Simulation summary

Compound  Space group  System  Functional  Remark  Result
ScSeS  C2/m, #12  holes  r2SCAN with spin–orbit coupling  The undoped crystal's own electrons and holes change the coefficient by 10 μV/K or more up to 10¹⁹ per cm³ at 600 K and up to 10²⁰ at 900 K, and the second set's often at heavier doping and lower temperature too. Those values hang on the gap, and on giving electrons and holes the same relaxation time. r2SCAN usually makes a gap too narrow. HSE06 gives these bands a gap of 0.89 eV  S at carrier concentration 1e+18 cm⁻³ and T = 600 K 78 μV/K; S at carrier concentration 1e+19 cm⁻³ and T = 600 K 380 μV/K; S at carrier concentration 1e+20 cm⁻³ and T = 600 K 282 μV/K; S at carrier concentration 1e+21 cm⁻³ and T = 600 K 132 μV/K
Mg(ClO3)2·2H2O  P2_1/c, #14  conduction-band electrons  r2SCAN with spin–orbit coupling  -  S at carrier concentration 1e+18 cm⁻³ and T = 600 K -770 μV/K; S at carrier concentration 1e+19 cm⁻³ and T = 600 K -572 μV/K; S at carrier concentration 1e+20 cm⁻³ and T = 600 K -375 μV/K; S at carrier concentration 1e+21 cm⁻³ and T = 600 K -189 μV/K
C12H12CdN12  P-1, #2  conduction-band electrons  HSE06 with spin–orbit coupling  -  S at carrier concentration 1e+18 cm⁻³ and T = 600 K -720 μV/K; S at carrier concentration 1e+19 cm⁻³ and T = 600 K -522 μV/K; S at carrier concentration 1e+20 cm⁻³ and T = 600 K -324 μV/K; S at carrier concentration 1e+21 cm⁻³ and T = 600 K -132 μV/K
zinc-blende beryllium telluride  -  conduction-band electrons  r2SCAN with spin–orbit coupling  -  S at carrier concentration 1e+18 cm⁻³ and T = 600 K -591 μV/K; S at carrier concentration 1e+19 cm⁻³ and T = 600 K -394 μV/K; S at carrier concentration 1e+20 cm⁻³ and T = 600 K -205 μV/K; S at carrier concentration 1e+21 cm⁻³ and T = 600 K -71 μV/K
Ag2MgSnSe4  I-4, #82  conduction-band electrons  r2SCAN with spin–orbit coupling  The undoped crystal's own electrons and holes change the coefficient by 10 μV/K or more up to 10¹⁸ per cm³ at 900 K, and the second set's often at heavier doping and lower temperature too. Those values hang on the gap, and on giving electrons and holes the same relaxation time. r2SCAN usually makes a gap too narrow. HSE06 gives these bands a gap of 1.27 eV  S at carrier concentration 1e+18 cm⁻³ and T = 600 K -326 μV/K; S at carrier concentration 1e+19 cm⁻³ and T = 600 K -151 μV/K; S at carrier concentration 1e+20 cm⁻³ and T = 600 K -54 μV/K
Na2PtC2  P-3m1, #164  holes  r2SCAN with spin–orbit coupling  The undoped crystal's own electrons and holes change the coefficient by 10 μV/K or more up to 10¹⁹ per cm³ at 300 K, up to 10²⁰ at 600 K and up to 10²⁰ at 900 K, and the second set's often at heavier doping and lower temperature too. Those values, of which some even have their sign reversed, hang on the gap, and on giving electrons and holes the same relaxation time. r2SCAN usually makes a gap too narrow. HSE06 gives these bands a gap of 0.62 eV  S at carrier concentration 1e+18 cm⁻³ and T = 600 K -61 μV/K; S at carrier concentration 1e+19 cm⁻³ and T = 600 K 11 μV/K; S at carrier concentration 1e+20 cm⁻³ and T = 600 K 274 μV/K; S at carrier concentration 1e+21 cm⁻³ and T = 600 K 136 μV/K
SrTiGe2O7  C2, #5  conduction-band electrons  HSE06 with spin–orbit coupling  The electrons are so heavy that they may hop rather than move in bands, which the calculation assumes  S at carrier concentration 1e+18 cm⁻³ and T = 600 K -798 μV/K; S at carrier concentration 1e+19 cm⁻³ and T = 600 K -599 μV/K; S at carrier concentration 1e+20 cm⁻³ and T = 600 K -401 μV/K; S at carrier concentration 1e+21 cm⁻³ and T = 600 K -200 μV/K
Ba3Si2P4  C2/c, #15  holes  HSE06 with spin–orbit coupling  -  S at carrier concentration 1e+18 cm⁻³ and T = 600 K 656 μV/K; S at carrier concentration 1e+19 cm⁻³ and T = 600 K 458 μV/K; S at carrier concentration 1e+20 cm⁻³ and T = 600 K 263 μV/K; S at carrier concentration 1e+21 cm⁻³ and T = 600 K 85 μV/K
RbAl(NH2)4  P4/n, #85  holes  HSE06 with spin–orbit coupling  The holes are so heavy that they may hop rather than move in bands, which the calculation assumes  S at carrier concentration 1e+18 cm⁻³ and T = 600 K 804 μV/K; S at carrier concentration 1e+19 cm⁻³ and T = 600 K 605 μV/K; S at carrier concentration 1e+20 cm⁻³ and T = 600 K 406 μV/K; S at carrier concentration 1e+21 cm⁻³ and T = 600 K 205 μV/K
BaPbF6  R-3  electrons  r2SCAN with spin–orbit coupling  -  S at carrier concentration 1e+18 cm⁻³ and T = 600 K -559 μV/K; S at carrier concentration 1e+19 cm⁻³ and T = 600 K -362 μV/K; S at carrier concentration 1e+20 cm⁻³ and T = 600 K -177 μV/K; S at carrier concentration 1e+21 cm⁻³ and T = 600 K -51 μV/K
SrAgAsO4  Cmcm, #63  holes  HSE06 with spin–orbit coupling  -  S at carrier concentration 1e+18 cm⁻³ and T = 600 K 753 μV/K; S at carrier concentration 1e+19 cm⁻³ and T = 600 K 555 μV/K; S at carrier concentration 1e+20 cm⁻³ and T = 600 K 358 μV/K; S at carrier concentration 1e+21 cm⁻³ and T = 600 K 171 μV/K
ZnIr2Se4  Fd-3m, #227  conduction-band electrons  r2SCAN with spin–orbit coupling  The undoped crystal's own electrons and holes change the coefficient by 10 μV/K or more up to 10¹⁹ per cm³ at 900 K, and the second set's often at heavier doping and lower temperature too. Those values hang on the gap, and on giving electrons and holes the same relaxation time. r2SCAN usually makes a gap too narrow. HSE06 gives these bands a gap of 1.59 eV  S at carrier concentration 1e+18 cm⁻³ and T = 600 K -605 μV/K; S at carrier concentration 1e+19 cm⁻³ and T = 600 K -410 μV/K; S at carrier concentration 1e+20 cm⁻³ and T = 600 K -224 μV/K; S at carrier concentration 1e+21 cm⁻³ and T = 600 K -103 μV/K